DFT results

Q: What does rev-vdW-DF2//r2SCAN+rVV10 give for the reaction MoCl5 → MoCl4* + Cl* at a full inhibitor layer of CF3C2H4SH (bound by CF3C2H4SH → C3H4SF3* + ½ H2; 5.6 per nm²), less one molecule per cell, on bare TiN(100) surface (A = 1.78 nm² per cell) (remark: not checked against measurements)?
A: The transition-state energy (relative to the separated reactants) is 1.17 eV and the shift of the transition-state energy by the inhibitor (inhibited less uninhibited surface, each at its best site) is 6.00 eV.

Q: What does transition-state theory on r2SCAN+rVV10 give for the reaction [C6H5O3P]H* + HfCl4 → [C6H5O3P]HfCl3* + HCl at a full inhibitor layer of phenylphosphonic acid (bound by PhPO3H2 + OH* → PC6H5O3* + H* + H2O; 3.3 per nm²), less one molecule per cell, on a-HfO2 slab with 6.7 surface OH per nm² (1.19 nm² supercell, gas pressure 10 Pa) (remark: not checked against measurements; one patch of a glass that a learned potential made; with estimated vibrations)?
A: The Arrhenius activation energy of the reaction from the adsorbed state (250 °C) is 0.60 eV, the log10 of the prefactor of the reaction from the adsorbed state in s⁻¹ (250 °C) is 13.1, the log10 of the rate constant of the reaction from the adsorbed state in s⁻¹ (250 °C) is 7.3, the log10 of the reverse rate constant in s⁻¹ (250 °C) is 10.5, the Arrhenius activation energy of desorption of the gaseous product (250 °C) is 0.33 eV and the log10 of the prefactor of desorption of the gaseous product in s⁻¹ (250 °C) is 15.9.

Task: estimate the optB88-vdW//r2SCAN+rVV10 result for the reaction SiH3(NSi2H6) → SiH2(NSi2H6)* + H* at a full inhibitor layer of aniline (bound by aniline → C6H6N* + ½ H2; 2.7 per nm²) on clean W(110) (A = 1.48 nm² per cell) (remark: not checked against measurements; the inhibitors move aside, over an unknown barrier; the top may be a constrained point on the way into the layer).
Answer: transition-state energy (relative to the separated reactants) -0.47 eV and shift of the transition-state energy by the inhibitor (inhibited less uninhibited surface, each at its best site) 4.90 eV

Task: estimate the transition-state theory on ωB97M-V//r2SCAN+rVV10 result for the reaction O-H* + Ni(dmap)2 → O-Ni(dmap)* + Hdmap (Ni(dmap)2 = bis(1-dimethylamino-2-propoxo)nickel) at a full inhibitor layer of (dimethylamino)trimethylsilane (bound by SiMe3(NMe2) + H* → SiC3H9* + C2H7N; 2.8 per nm²), less one molecule per cell, on a-SiO2 slab with 4.1 surface OH per nm² (1.45 nm² supercell, gas pressure 10 Pa) (remark: not checked against measurements; no saddle was found; one patch of a glass that a learned potential made; the products lie above the transition state; the slab has a lower form; with estimated vibrations).
Answer: log10 of the reaction probability per collision (250 °C) -4.3

Q: What does r2SCAN+rVV10 give for an inhibitor layer of imidazole (bound by imidazole → C3H3N2* + ½ H2) on bare Ru(0001) (1.57 nm² cell, 0.6 molecules per nm²) (remark: this form may be reached only by further steps)?
A: The work function is 4.86 eV.

Q: What does transition-state theory on rev-vdW-DF2//r2SCAN+rVV10 give for HfCl4 adsorbed on a full inhibitor layer of phenol (bound by phenol → C6H5O* + ½ H2; 4.7 per nm²), less one molecule per cell, on clean Cu(111) (A = 1.48 nm² per cell) (remark: not checked against measurements; the inhibitors move aside, over an unknown barrier; with estimated vibrations)?
A: The log10 of the rate constant of molecular desorption in s⁻¹ (150 °C) is 12.3.